Crystal  System  Functional  Remark  ¹⁷O quadrupole coupling constant (C_Q) [MHz]
InGaZnO$_4$ in a low-density amorphous state at 4.75 g/cm³  O atom (bonded to 1 In and 2 Ga at 1.86 to 2.23 Å), sample 3, generated by quenching, no defect introduced  r²SCAN with semicore states  such values missed their lab check; a learned potential made the glass  5.76